First-principles data

Formula, System, Method, Remark, Result
"TiN (100), bare", "reaction Mo(CO)6 → Mo(CO)5* + CO* at a full inhibitor layer of thiophene (bound by thiophene → C4H3S* + ½ H2; 3.9 per nm²), 1.78 nm² periodic slab, gas held at 10 Pa", transition-state theory on rev-vdW-DF2//r2SCAN+rVV10, "not checked against measurements; from a constrained structure, not a true saddle; its electronic state is in doubt; the final products' energy is unknown; the inhibitors move aside, over an unknown barrier; with estimated vibrations", "lg(r_net / s⁻¹) per site, competing pathways excluded, T = 150 °C -30.2; lg(r_net / s⁻¹) per site, competing pathways excluded, T = 250 °C -24.8; lg(r_net / s⁻¹) per site, competing pathways excluded, T = 350 °C -21.1"
"disordered RuO₂ layer on Ru(0001), with 3.8 OH per nm² (a model of ruthenium's native oxide)", "reaction Ti(NMe2)4 → Ti(NMe2)3* + NMe2* (Ti(NMe2)4 = tetrakis(dimethylamido)titanium), 1.57 nm² periodic slab, gas held at 10 Pa", transition-state theory on r2SCAN+rVV10, "this method missed its lab check on sticking probabilities; includes a change of the surface's moments; includes a rearrangement of the surface; one patch of a glass that a learned potential made; other bonds change too; the product can fall back, so it assumes a further step that takes 1 s; with estimated vibrations", "lg(r_net / s⁻¹) per site, competing pathways excluded, T = 150 °C -8.5; lg(r_net / s⁻¹) per site, competing pathways excluded, T = 250 °C -7.0; lg(r_net / s⁻¹) per site, competing pathways excluded, T = 350 °C -6.0; lg(r_net / s⁻¹) per site, competing pathways excluded, T = 450 °C -5.3"
"β-Si3N4(0001) with 6.0 OH and 6.0 NH per nm², carrying the product of O-H* + Ru(cymene)(chd) → O-Ru(cymene)(chd·H)*", "reaction Ru(cymene)(chd·H)* + H2 → Ru(chd·H)(H2)* + cymene, 1.50 nm² periodic slab, gas held at 10 Pa", transition-state theory on ωB97M-V//r2SCAN+rVV10, "not checked against measurements; a lower path may exist; from a constrained structure, not a true saddle; the slab has a lower form; with estimated vibrations", "lg(r_net / s⁻¹) per site, competing pathways excluded, T = 150 °C -12.9; lg(r_net / s⁻¹) per site, competing pathways excluded, T = 250 °C -9.5; lg(r_net / s⁻¹) per site, competing pathways excluded, T = 350 °C -7.2; lg(r_net / s⁻¹) per site, competing pathways excluded, T = 450 °C -5.5"
amorphous HfO₂ with 6.7 OH per 100 Å² of surface, "reaction OH* + Hhfac → hfac* + H2O (Hhfac = hexafluoroacetylacetone (enol)), 1.19 nm² periodic slab, gas held at 10 Pa", transition-state theory on rev-vdW-DF2//r2SCAN+rVV10, this method missed its lab check on sticking probabilities; one patch of a glass that a learned potential made; other bonds change too, "lg(r_net / s⁻¹) per site, competing pathways excluded, T = 250 °C 3.0; lg(r_net / s⁻¹) per site, competing pathways excluded, T = 350 °C 2.8; lg(r_net / s⁻¹) per site, competing pathways excluded, T = 450 °C 2.8"
"dried amorphous SiO₂ with 1.4 × 10¹⁴ free OH/cm² and strained, exposed surface Si", "reaction O-H* + HfCl4 → O-HfCl3* + HCl at a full inhibitor layer of (dimethylamino)trimethylsilane (bound by SiMe3(NMe2) → SiC3H9* + C2H6N*; 0.7 per nm²), 1.45 nm² periodic slab, gas held at 10 Pa", transition-state theory on r2SCAN+rVV10, not checked against measurements; one patch of a glass that a learned potential made; the slab has a lower form; with estimated vibrations, "lg(r_net / s⁻¹) per site, competing pathways excluded, T = 150 °C 3.6; lg(r_net / s⁻¹) per site, competing pathways excluded, T = 250 °C 2.9; lg(r_net / s⁻¹) per site, competing pathways excluded, T = 350 °C 2.4"
a-MoO₃ surface (4.1 OH nm⁻²) representing the native oxide of molybdenum, "reaction C4H9S* + H2 → BuSH + H* at a full inhibitor layer of butanethiol (bound by BuSH + OH* → C4H9S* + H2O; 4.1 per nm²), 1.46 nm² periodic slab, gas held at 10 Pa", transition-state theory on rev-vdW-DF2//r2SCAN+rVV10, r2SCAN+rVV10 missed its lab check on layers' densities and losses; a lower path may exist; one patch of a glass that a learned potential made; the loss may only thin the layer, "lg(r_net / s⁻¹) per site, competing pathways excluded, T = 150 °C -14.0; lg(r_net / s⁻¹) per site, competing pathways excluded, T = 250 °C -10.9; lg(r_net / s⁻¹) per site, competing pathways excluded, T = 350 °C -8.7; lg(r_net / s⁻¹) per site, competing pathways excluded, T = 450 °C -7.1"
pristine W(110), "reaction MoCl5 → MoCl4* + Cl* at a full inhibitor layer of (3-aminopropyl)triethoxysilane (bound by APTES → SiC7H18NO2* + C2H5O*; 1.3 per nm²), less one molecule per cell,, 1.48 nm² periodic slab, gas held at 10 Pa", transition-state theory on r2SCAN+rVV10, "not checked against measurements; other bonds change too; the product can fall back, so it assumes a further step that takes 1 s; with estimated vibrations", "lg(r_net / s⁻¹) per site, competing pathways excluded, T = 250 °C 4.0; lg(r_net / s⁻¹) per site, competing pathways excluded, T = 400 °C 3.6; lg(r_net / s⁻¹) per site, competing pathways excluded, T = 550 °C 3.2"
pristine Cu(111), "reaction [C6H5O]* + HfCl4 → Cl* + [C6H5O]HfCl3 at a full inhibitor layer of phenol (bound by phenol → C6H5O* + ½ H2; 4.7 per nm²), less one molecule per cell,, 1.48 nm² periodic slab, gas held at 10 Pa", transition-state theory on rev-vdW-DF2//r2SCAN+rVV10, not checked against measurements; no saddle was found; the products lie above the transition state; with estimated vibrations, "lg(r_net / s⁻¹) per site, competing pathways excluded, T = 150 °C 4.2; lg(r_net / s⁻¹) per site, competing pathways excluded, T = 250 °C 4.1; lg(r_net / s⁻¹) per site, competing pathways excluded, T = 350 °C 4.1"
bare (001) face of TiSi₂ in the C54 structure (Strukturbericht notation), "reaction Hf(MeCp)2Me(OMe) → Hf(MeCp)2Me* + OMe* (Hf(MeCp)2Me(OMe) = methoxo(methyl)bis(methylcyclopentadienyl)hafnium), 1.57 nm² periodic slab, gas held at 10 Pa", transition-state theory on optB88-vdW//r2SCAN+rVV10, "r2SCAN+rVV10 missed its lab check on sticking probabilities; a lower, reacted state exists; other bonds change too; the product can fall back, so it assumes a further step that takes 1 s; the saddle may be that of another motion; the slab has a lower form", "lg(r_net / s⁻¹) per site, competing pathways excluded, T = 150 °C 3.8; lg(r_net / s⁻¹) per site, competing pathways excluded, T = 250 °C 2.6; lg(r_net / s⁻¹) per site, competing pathways excluded, T = 350 °C -0.4; lg(r_net / s⁻¹) per site, competing pathways excluded, T = 450 °C -2.6"
bare Mo(110), "reaction MoO2Cl2 → MoO2Cl2* (between the inhibitors) at a full inhibitor layer of hexanethiol (bound by HexSH → C6H13S* + ½ H2; 5.9 per nm²), less one molecule per cell,, 1.54 nm² cell, gas at 10 Pa", transition-state theory on rev-vdW-DF2//r2SCAN+rVV10, "not checked against measurements; from a constrained structure, not a true saddle; the adsorbed precursor is ionized, so this holds only at about one per cell; the inhibitors move aside, over an unknown barrier; the reference layer relaxed to a lower form; the top may be a constrained point on the way into the layer; with estimated vibrations", "lg(r_net / s⁻¹) per site, competing pathways excluded, T = 250 °C -1.9; lg(r_net / s⁻¹) per site, competing pathways excluded, T = 400 °C -1.6; lg(r_net / s⁻¹) per site, competing pathways excluded, T = 550 °C -1.4"
pristine Co(0001), "reaction [C4H9O3P]H* + Hf(NMe2)4 → [C4H9O3P]Hf(NMe2)3* + HNMe2 (Hf(NMe2)4 = tetrakis(dimethylamido)hafnium) at a full inhibitor layer of butylphosphonic acid (bound by BuPO3H2 → PC4H10O3* + ½ H2; 5.4 per nm²), less one molecule per cell,, 1.47 nm² periodic slab, gas held at 10 Pa", transition-state theory on optB88-vdW//r2SCAN+rVV10, not checked against measurements; an unconfirmed saddle; with estimated vibrations, "lg(r_net / s⁻¹) per site, competing pathways excluded, T = 150 °C -17.2; lg(r_net / s⁻¹) per site, competing pathways excluded, T = 250 °C -14.9; lg(r_net / s⁻¹) per site, competing pathways excluded, T = 350 °C -13.3"
"Si₀.₅Ge₀.₅(100) surface in which each Si–Ge dimer has OH on Si and H on Ge, with the OH alternating between the two sides of the row", "reaction MoO2Cl2 → MoOCl2(H)* + O* (in which the surface's Si-Ge bond parts, with what it took from the surface in brackets, with further changes of bonds), 1.22 nm² periodic slab, gas held at 10 Pa", transition-state theory on r2SCAN+rVV10, "this method missed its lab check on sticking probabilities; a lower, reacted state exists; one random arrangement of the alloy; other bonds change too; the product can fall back, so it assumes a further step that takes 1 s; with estimated vibrations", "lg(r_net / s⁻¹) per site, competing pathways excluded, T = 150 °C -2.6; lg(r_net / s⁻¹) per site, competing pathways excluded, T = 250 °C -2.4; lg(r_net / s⁻¹) per site, competing pathways excluded, T = 350 °C -2.3; lg(r_net / s⁻¹) per site, competing pathways excluded, T = 450 °C -3.4"
hydroxylated (0001) surface of hexagonal La₂O₃ with 10.0 OH groups per nm², "reaction [C6H6N]* + MoCl5 → Cl* + [C6H6N]MoCl4 at a full inhibitor layer of aniline (bound by aniline + OH* → C6H6N* + H2O; 3.3 per nm²), 1.20 nm² periodic slab, gas held at 10 Pa", transition-state theory on HSE06-D3(BJ)//r2SCAN+rVV10, "not checked against measurements; from a constrained structure, not a true saddle; its electronic state is in doubt; other bonds change too; the adsorbed precursor is ionized, so this holds only at about one per cell; the constraint may raise the top; the slab has a lower form; the surface has many forms, and lower ones may exist; with estimated vibrations", "lg(r_net / s⁻¹) per site, competing pathways excluded, T = 250 °C 4.1; lg(r_net / s⁻¹) per site, competing pathways excluded, T = 400 °C 3.3; lg(r_net / s⁻¹) per site, competing pathways excluded, T = 550 °C 2.5"
pristine Ru(0001), "reaction RuCpEt(CO)2 → Ru(C5H5)Et(CO)* + CO* (RuCpEt(CO)2 = dicarbonyl(cyclopentadienyl)(ethyl)ruthenium) at a full inhibitor layer of butanethiol (bound by BuSH → C4H9S* + ½ H2; 5.7 per nm²), less one molecule per cell,, 1.57 nm² periodic slab, gas held at 10 Pa", transition-state theory on optB88-vdW//r2SCAN+rVV10, "not checked against measurements; from a constrained structure, not a true saddle; the inhibitors move aside, over an unknown barrier; the top may be a constrained point on the way into the layer; with estimated vibrations", "lg(r_net / s⁻¹) per site, competing pathways excluded, T = 150 °C -11.4"
"distorted cubic TaN(100), bare", "reaction MoCl5 → MoCl4* + Cl* at a full inhibitor layer of pyridine (bound by pyridine → C5H4N* + ½ H2; 5.2 per nm²), 1.54 nm² periodic slab, gas held at 10 Pa", transition-state theory on rev-vdW-DF2//r2SCAN+rVV10, "not checked against measurements; a product has no bond to the surface, and might desorb; each molecule is taken to wait as the bound ion; from a constrained structure, not a true saddle; its electronic state is in doubt; the adsorbed precursor is ionized, so this holds only at about one per cell; the ideal slab's distortion is peculiar to this cell; the product can fall back, so it assumes a further step that takes 1 s; the reference layer relaxed to a lower form; with estimated vibrations", "lg(r_net / s⁻¹) per site, competing pathways excluded, T = 250 °C -13.7; lg(r_net / s⁻¹) per site, competing pathways excluded, T = 400 °C -11.3; lg(r_net / s⁻¹) per site, competing pathways excluded, T = 550 °C -10.9"
"hydroxylated monoclinic ZrO2(-111), with 4.5 bridging OH per nm²", "reaction O-H* + Zr(NMe2)4 → O-Zr(NMe2)3* + HNMe2 (Zr(NMe2)4 = tetrakis(dimethylamido)zirconium) at a full inhibitor layer of aniline (bound by aniline + OH* → C6H6N* + H2O; 2.3 per nm²), less one molecule per cell,, 1.33 nm² cell, gas at 10 Pa", transition-state theory on rev-vdW-DF2//r2SCAN+rVV10, not checked against measurements; other bonds change too; with estimated vibrations, "lg(r_net / s⁻¹) per site, competing pathways excluded, T = 150 °C 4.2; lg(r_net / s⁻¹) per site, competing pathways excluded, T = 250 °C 4.1; lg(r_net / s⁻¹) per site, competing pathways excluded, T = 350 °C 3.9"